- ordered NaSn0.5Ge0.5Cl3 (space group P4/mmm, No. 123), P = 8 GPa: optB88-vdW density of states within about 0.2 eV of the Fermi level 0.079 states/eV per atom
- ordered Ta0.5Nb0.5O2 (space group Cmmm, No. 65), P = 3 GPa: DFT-PBE density of states within about 0.2 eV of the Fermi level 0.505 states/eV per atom